Computed values

Calculations on GaAl6Sb7 (space group R3m, rhombohedral) with DFT-PBE yield a cell volume per atom of 30.2 Å³ per atom.
Calculations on Fe2GeSi (space group P-6m2) (+1% biaxial strain in the (0001) plane) with DFT-PBE yield a magnetization M of 0.56 μB/atom. In experiments on unstrained FeSi0.5Ge0.5 (alloy, P213), the saturation moment per atom is 0.1 μB (polycrystal, spontaneous moment).